Q: What does HSE06-D3(BJ)//r2SCAN+rVV10 with a ωB97M-V cluster correction give for the reaction O-SiH3* + H2Se → O-SiH2(SeH)* + H2 (co-reactant's ligand exchange; following O-H* + SiH3(NiPr2) → O-SiH3* + HNiPr2; the grafted Si is bonded to one O of the surface) on α-cristobalite SiO2(101) with 4.9 single silanols per nm² (1.63 nm² cell) (remark: not checked against measurements)?
A: The adsorption energy prior to reaction (negative values indicate binding) is -0.46 eV, the energy of reaction ΔEr (reactants and products both separated) is -0.72 eV, the net energy change for adsorption plus surface reaction, starting from separated reactants and excluding product desorption is -0.82 eV and the energy change on desorption of the product molecule (adsorbed → gas) is 0.10 eV.